DFT results

Te substituting for Se (site 2 of 2) in La4IrSe2S (P2/m) (1 in 8) was studied in r2SCAN+SOC, where its N(E) within ~0.4 eV of EF equals 0.652 states/eV per atom.
Within PBEsol, HfIrRhSn (I4̄m2) (remark: doubtful) is found to have a N(E) within ~0.4 eV of EF of 0.430 states/eV per atom.
ordered SrAg₂Sn₀.₅Ge₁.₅ (P4̄m2) was studied in optPBE-vdW, where its N(E) within ~0.4 eV of EF equals 0.425 states/eV per atom.
A Mn-for-Ir substitution (MnIr) (site 1 of 2) in RuIr₂Co (I4̄m2) (substitution level 1/16) was studied in r2SCAN, where its N(E) within ~0.4 eV of EF equals 1.039 states/eV per atom, its spin polarization near the Fermi level equals -7.69 % and its maximum local spin moment equals 2.980 μB.
Within PBEsol, a N-for-O substitution (NO) in Fe₃AuO (Cmcm) (substitution level 1/6) is found to have a N(E) within ~0.4 eV of EF of 0.757 states/eV per atom, a spin polarization near the Fermi level of -46.39 %, a net μ_spin per cell of 49.45 μB and a maximum local spin moment of 2.796 μB.
Within HSE12s, TiNb₅Ge₂ (Amm2) is found to have a N(E) within ~0.4 eV of EF of 0.552 states/eV per atom and a formation energy referenced to the Cmcm phases of Ti₃Ge and Nb₃Ge of 32.91 meV/atom.
Within r2SCAN+SOC, a neutral Rh-on-Ta antisite defect (RhTa) (next to 2 Rh and 12 Ta) in Ta₅Rh (Cmmm) (supercell size: 36 atoms) is found to have a N(E) within ~0.4 eV of EF of 0.759 states/eV per atom.
TaW₃Se₅Te₃ (P3m1) was studied in rVV10, where its N(E) within ~0.4 eV of EF equals 0.291 states/eV per atom.
Within SCAN+rVV10, Ca₃GaO (Pm3̄m) is found to have a N(E) within ~0.4 eV of EF of 0.541 states/eV per atom.
Within HSE06, Sn substituting for Sb in Sc3Sb2Te (C2/m) (1 in 10) is found to have a N(E) within ~0.4 eV of EF of 0.281 states/eV per atom.
Within HISS, a Be-for-Cu substitution (BeCu) in L12 AuCu₃ (substitution level 1/24) (remark: doubtful) is found to have a N(E) within ~0.4 eV of EF of 0.225 states/eV per atom.
Within PBEsol, a Br-for-N substitution (BrN) in MnN (Fm3̄m) (substitution level 1/16) (remark: not the ground state) is found to have a N(E) within ~0.4 eV of EF of 0.707 states/eV per atom, a spin polarization near the Fermi level of -0.89 %, a net μ_spin per cell of 42.66 μB and a maximum local spin moment of 2.694 μB.